Calculated properties

Crystal, Space group, Case, Theory, Result
tetragonal GeSi13Ta3W4, I4mm, -, "Meep, on r2SCAN+rVV10", wire-grid polarizer extinction ratio at 365 nm 63.3 dB
hexagonal CuMn2Re7, P-6m2, "gap: HSE06, wavelength: 365, period: 100, width: 30, height: 150", "Meep, on r2SCAN", wire-grid polarizer extinction ratio at 365 nm 39.2 dB; wire-grid polarizer transmittance at 365 nm 64 %
MoRe4N3, P63/mmc, -, "Meep, on r2SCAN", wire-grid polarizer extinction ratio at 365 nm 43.9 dB; wire-grid polarizer transmittance at 365 nm 62 %
monoclinic AgCuO2, C2/m, "gap: HSE06, wavelength: 365, period: 100, width: 30, height: 150", "Meep, on r2SCAN with the gap of HSE06", wire-grid polarizer extinction ratio at 365 nm 18.2 dB; wire-grid polarizer transmittance at 365 nm 69 %
orthorhombic Ag3BrRu4STe8, Pmn21, -, "Meep, on r2SCAN+rVV10", wire-grid polarizer extinction ratio at 365 nm 42.2 dB; wire-grid polarizer transmittance at 365 nm 62 %
orthorhombic Ge3Se2Te, Pnma, -, "Meep, on r2SCAN+rVV10 with the gap of HSE06", wire-grid polarizer extinction ratio at 365 nm 50.9 dB; wire-grid polarizer transmittance at 365 nm 60 %